Calculated properties

When the reaction Mo(CO)6 → Mo(CO)5* + CO at a full inhibitor layer of trimethoxy(phenyl)silane (bound by SiPh(OMe)3 + H* → SiC8H11O2* + CH4O; 2.1 per nm²) on a-SiO2 with a surface OH coverage of 4.1 per nm² (slab cell with a surface area of 1.45 nm²) is calculated with optB88-vdW//r2SCAN+rVV10 (remark: not checked against measurements; from a constrained structure, not a true saddle; one patch of a glass that a learned potential made; the slab has a lower form), the E_TS − E(separated reactants) is 1.13 eV, the activation energy from the adsorbed state is 1.95 eV and the increase in TS energy caused by the inhibitor, relative to the uninhibited surface, each at its best site is 0.99 eV.
We ran optB88-vdW//r2SCAN+rVV10 on the reaction [C5H7O2]* + MoCl5 → Cl* + [C5H7O2]MoCl4 at a full inhibitor layer of acetylacetone (enol) (bound by Hacac + NH2* → C5H7O2* + NH3; 3.4 per nm²) on amorphous Si3N4 film surface with NH2 and NH site densities of 4.3 and 4.3 nm⁻², respectively (slab cell with a surface area of 1.16 nm²) (remark: not checked against measurements; a higher saddle may lie on the way; from a constrained structure, not a true saddle; its edge-sharing tetrahedra may be unusually reactive; one patch of a glass that a learned potential made; the slab has a lower form) and found that its E_TS − E(separated reactants) is 2.43 eV and its activation energy from the adsorbed state is 3.97 eV.
When the reaction [C2H3O2]* + Ru(tmm)(CO)3 → [C2H3O2]Ru(tmm)(CO)2* + CO (Ru(tmm)(CO)3 = tricarbonyl(trimethylenemethane)ruthenium) at a full inhibitor layer of acetic acid (bound by AcOH → C2H3O2* + ½ H2; 7.6 per nm²), less one molecule per cell, on bare Ru(0001) surface (slab cell with a surface area of 1.57 nm²) is calculated with optB88-vdW//r2SCAN+rVV10 (remark: not checked against measurements; an unconfirmed saddle), the E_TS − E(separated reactants) is 1.73 eV and the activation energy from the adsorbed state is 2.32 eV.